DFT results

## TaNbSe5 [Cm]
MACE-MPA-0 (machine-learned potential) results
remark: doubtful: it relaxed to a cell whose proportions differ from the given one's by over 8%; without LO-TO splitting
top zone-centre optical mode: 324 1/cm